Computed values

NiAs-type NiSb, (10-10) face, 6.9 Å thick layer | DFT (r2SCAN) | density of states within about 0.2 eV of the Fermi level 0.888 states/eV per atom
NbMo [P2/m, No. 10] | WC | density of states within about 0.2 eV of the Fermi level 0.611 states/eV per atom
WPt [P4/mmm, No. 123] | optB88-vdW | density of states within about 0.2 eV of the Fermi level 0.736 states/eV per atom | mean Fermi velocity 4.552 10⁵ m/s
PtNiSi2 [Pmc2_1, No. 26], (010) face, 17.3 Å thick layer | DFT (r2SCAN) | density of states within about 0.2 eV of the Fermi level 0.411 states/eV per atom
TiZnTe4 [P2/m, No. 10], (100) face, 11.8 Å thick layer | DFT-PBEsol | density of states within about 0.2 eV of the Fermi level 0.540 states/eV per atom
Na2Au [I4/mcm] | r²SCAN+SOC | density of states within about 0.2 eV of the Fermi level 0.276 states/eV per atom
CoPtCu5 [Cm, No. 8], (010) face, 5.2 Å thick layer | DFT-PBEsol | density of states within about 0.2 eV of the Fermi level 0.678 states/eV per atom | spin polarisation near the Fermi level -52.53 % | largest spin moment on one atom 1.791 μB
MoTe2 [P2_1/m, No. 11], 2D sheet, N = 2 layers | rev-vdW-DF2 (remark: doubtful: the average over energy may be far from the value at the Fermi level itself, and can even change the other way) | density of states within about 0.2 eV of the Fermi level 0.254 states/eV per atom
ordered W0.5Mo0.5Si2 [C2/m, No. 12], (100) face, 15.6 Å thick layer | DFT-PBE | density of states within about 0.2 eV of the Fermi level 0.279 states/eV per atom
TaNb2N3 [P-6m2, No. 187], (11-20) face, 4.4 Å thick layer | DFT (r2SCAN) | density of states within about 0.2 eV of the Fermi level 0.793 states/eV per atom
Pt2S2SeTe [Cm], (010) surface, 7.5 Å film | DFT (r2SCAN) | density of states within about 0.2 eV of the Fermi level 0.507 states/eV per atom
Cu4Al3 [R-3m, No. 166], (11-20) face, 5.4 Å thick layer | RPBE | density of states within about 0.2 eV of the Fermi level 0.412 states/eV per atom